Computed values

crystal & case & observed & theory & computed band gap [eV] \\
\hline
orthorhombic-I zirconium oxide & shear strain of +4.5% between the [010] and [001] directions & unstrained ZrO2 (phase not stated): band gap = 5.8 eV (indirect) & r²SCAN+rVV10 & 4.23 \\